VFeGe (space group C2/m) / DFT (r2SCAN) / (ρλ)_max (worst transport axis): 24.4 ×10⁻¹⁶ Ω m²
CuZn (space group Pnma) / DFT (r2SCAN) / (ρλ)_max (worst transport axis): 8.26 ×10⁻¹⁶ Ω m²
CrCo3Ni2 (space group C2/m) / DFT (r2SCAN) / (ρλ)_max (worst transport axis): 14.9 ×10⁻¹⁶ Ω m² / charge-current spin polarization Pj: -11 %
Mg14NiBi (space group P-6m2) / DFT (r2SCAN) / (ρλ)_max (worst transport axis): 18.4 ×10⁻¹⁶ Ω m²